Calculated properties

According to PET-OMAD-S+D3(BJ) (machine-learned potential), the orthorhombic InLiSe2(010) surface (8.6-Å-thick slab) has a surface energy γ of 0.62 J m⁻².
According to r2SCAN, a substitutional Y impurity at the Zr site (Y_Zr) in tetragonal ordered Hf0.5Zr0.5O2 [I-4m2, tetragonal] (11.1% Y doping) has a cell parameter a of 4.018 angstrom, a lattice parameter c of 10.65 angstrom, an average bond length at the dopant site (6 nearest neighbors) of 2.222 angstrom and a relative change in volume per atom of 1.081 %.
At the r2SCAN level, a neutral Si vacancy defect (Vac_Si) in beta-Si3N4 (cell size N_atoms = 42) shows an average nearest-neighbor outward relaxation at the defect site of 0.123 angstrom and a maximum host-atom displacement of 0.209 angstrom.
According to PBE+D3, a neutral In vacancy defect (Vac_In) (site 5 of 5) in monoclinic ordered InP0.8As0.2 [Cm, monoclinic] (cell size N_atoms = 30) (remark: doubtful: the moment doesn't fit the electron count, so bands are partly filled on this k-mesh) has a total spin magnetic moment of the cell of 0.558 μB and a maximum local spin moment of 0.169 μB.